Computed values

Calculations on the point defect Ce(Zn) in wurtzite ZnO with DD-RSH-CAM (remark: not checked against measurements) yield an emission width at 300 K (hole capture at charge +1) of 0.71 eV.
With r²SCAN, we obtain for the point defect Li(Al) in CuAu-ordered GaAlAs2 (P-4m2) (alloy with ordered site occupancies) a unpaired electrons (charge 0) of 0.0, a unpaired electrons (charge -1) of 1, a unpaired electrons (charge -2) of 0.0 and a local moment on the Li atom (charge -1, in its PAW sphere) of 0.01 μB.